[DFT-PBEsol] Ni1 Si1 (Pnma), anti-site disordering, long-range order parameter S = 0.50, with 1 fully ordered and 0 fully disordered (remark: the lattice partly rebuilt itself on relaxing; a cell changed shape, which a film might not allow): N(EF) = 0.36 states/(eV atom), energy per atom relative to the perfect crystal = 0.196 eV per atom
[r2SCAN on PBEsol geometries] TaC (Fm-3m), randomly placed C vacancies, 12.0 per 100 lattice sites, or 24% of the C sites: N(EF) = 0.33 states/(eV atom)